We ran RPBE on r2SCAN+rVV10 geometries on one Co atom on free-standing monolayer 1H-WSe2 with two Se vacancies, one in each face and as close as they can be (remark: not checked against measurements) and found that its barrier to pass through the sheet from where it lands is 1.68 eV.
When the gas-phase DEA reaction CHClI<sub>2</sub> + e⁻ → CClI<sub>2</sub>⁻ + H is calculated with ωB97M-V//ωB97X-D3(BJ) (remark: not checked against measurements), the thermochemical threshold energy at 0 K is 1.63 eV.